Calculated properties

Calculations on the formation of NH2NH* and H* from N2H4* on the Mo(110) slab with Cp preadsorbed at a surface density of 2.3 nm⁻² (slab cell with a surface area of 1.75 nm²) with rev-vdW-DF2 (remark: this method missed its lab check on clean surfaces' barriers; the barrier may be too high, as the path starts above the reactants' lowest state; the clean surface's cell may differ in width) yield a transition-state energy relative to that on the clean surface, both referenced to the gas phase of 0.45 eV.
With optB88-vdW//rev-vdW-DF2, we obtain for the reaction Ru(C2H5)Cp(CO)2* → Ru(C2H5)Cp(CO)* + CO* on Ru(0001) precovered with 5.0 C2H5 per nm² (slab cell with a surface area of 1.59 nm²) (remark: the same calculation in rev-vdW-DF2 missed its lab check on clean surfaces' barriers; the layer rearranges into a higher form than its reference, and a lower one may exist; the search may have missed a lower arrangement of the layer; it binds differently on the clean surface) a transition-state energy relative to that on the clean surface, both referenced to the gas phase of 1.94 eV.
With optB88-vdW//rev-vdW-DF2, we obtain for the formation of HCOO* and H* from HCOOH* on the Rh(111) slab with Cp preadsorbed at a surface density of 1.9 nm⁻² (slab cell with a surface area of 1.57 nm²) (remark: the same calculation in rev-vdW-DF2 missed its lab check on clean surfaces' barriers; the clean surface's cell may differ in width) a transition-state energy relative to that on the clean surface, both referenced to the gas phase of -0.14 eV.